Calculations on an O atom (in CO; bonded to C) of the adsorbed product of the step Ru(dmbd)(CO)3 → Ru(dmbd)(CO)2* + CO* (dmbd = 2,3-dimethylbutadiene) on clean Pt(111) (coverage 0.94 per nm²) with PBEsol ΔSCF on r2SCAN+rVV10 geometries (remark: not checked against measurements; the program warned about the relaxation's electronic state; the product may have lower forms) yield a work-function-corrected O 1s binding-energy shift (φ of the adsorbate-free surface added) relative to C-bound O in the free Ru(dmbd)(CO)3 molecule of -2.84 eV.

Calculations on an O atom (neighbours Ga at 1.85 Å (which has 4 O), Ga at 1.90 Å (4 O), In at 2.16 Å (6 O)) in low-density a-InGaZnO4 (ρ = 5.53 g/cm³) (defect-free, quenched sample 2) with r2SCAN ΔSCF (remark: not checked against measurements; a learned potential made the glass) yield a ΔBE(O 1s) relative to the O mean in the defect-free film of 0.45 eV.